Calculated properties

a mean-field microkinetic model on rev-vdW-DF2 (worse than guessing on published processes) predicts that thermal ALD of Mo on Mo(321) from MoO2Cl2, then O2 (doses: 10 Pa for 2 s then 100 Pa for 10 s, with 5 s purges) (remark: this model missed its lab check; every site acts as a step edge in the model; saturation is unsure, as dense layers rebuild the surface; no growth of Mo, with solid MoO2 favoured; that may be false, as this functional puts deposition too far uphill) has a net Mo growth per cycle (100 °C) of 0.00 atoms/nm², a net Mo growth per cycle (200 °C) of 0.00 atoms/nm², a net Mo growth per cycle (300 °C) of 0.00 atoms/nm² and a net Mo growth per cycle (400 °C) of 0.00 atoms/nm².